{"formula": "SrKBr3", "sg": "P4/mbm, tetragonal", "xc": "DFT-r2SCAN", "me* [m_0]": 0.39}
{"formula": "ordered Hf0.5Zr0.5S2", "sg": "P-3m1, trigonal", "case": "under uniaxial strain of -1.6% in the [1-100] direction", "xc": "PBE+D3(BJ)", "ε(0)": 34.3}
{"formula": "CrNbSi", "sg": "P-62m, hexagonal", "xc": "DFT-PBE", "near-Fermi-level density of states (DOS, window half-width ≈ 0.2 eV) [states/eV per atom]": 0.552}
{"formula": "Sn3Ag2Au3Pd4", "sg": "P-3m1, trigonal", "case": "-2.4% biaxial strain parallel to (11-20)", "xc": "DFT-r2SCAN", "out-of-plane strain normal to (11-20) [%]": 2.985}